Computed values

We ran PET-OMat-S (machine-learned potential) on ordered CsSn0.5Ge0.5Br2Cl (space group Pmmm) and found that its bulk elastic modulus is 21 GPa.

We ran rSCAN on MgCd2In2SiO8 (space group Cm) (remark: doubtful: it includes the strain energy of another functional's geometry) and found that its mixing energy relative to Cd3In2SiO8 and Mg3In2SiO8 in the Cm structure is 3.830 meV/atom.

When a slab model of the (110) surface of SrAg2 (thickness ≈ 8 Å) is calculated with PBEsol, the work function is 3.29 eV.

We ran PBEsol on a neutral V_Se center (next to 6 Sn) in Sn3PbSe4 (space group Pm-3m) (periodic cell with 32 atoms) and found that its calculated ε(lowest unoccupied) − ε(highest occupied) is 0.000 eV.